At the HSE06 + spin-orbit coupling level, positive charge carriers (holes) in PtAgAsS2 (#36) shows a highest power factor over relaxation time (with a coefficient of at least 100 microvolt per K, 600 K) of 9.5 ×10¹⁰ W/(m K² s). At the r²SCAN+U level, Mn2ZnO4 (#141) (T/K = 600) shows a frequency below which heat is carried in 100 nm grains (50%) of 90 cm-1 and a frequency below which heat is carried in 100 nm grains (90%) of 347 cm-1. At the r²SCAN+rVV10 level, Ag3Rb3P2 (#166) (T/K = 300) shows a lattice thermal conductivity within one 100 nm grain (a) of 0.81 W/(m K), a lattice thermal conductivity within one 100 nm grain (b) of 0.81 W/(m K) and a lattice thermal conductivity within one 100 nm grain (c) of 0.70 W/(m K). According to r2SCAN, SnGe4O9 (#5) (remark: signs depend on the cell's orientation) has an electrons' part of the Pockels coefficient (r61) of -0.29 pm/V, an electrons' part of the Pockels coefficient (r63) of -0.04 pm/V, an electrons' part of the Pockels coefficient (r22) of -0.25 pm/V, an electrons' part of the Pockels coefficient (r41) of -0.03 pm/V, an electrons' part of the Pockels coefficient (r43) of 0.02 pm/V and an electrons' part of the Pockels coefficient (r12) of -0.29 pm/V.